* Pd₇AuP₂ [I4/mmm]: r²SCAN states at the Fermi level 0.52 per eV per atom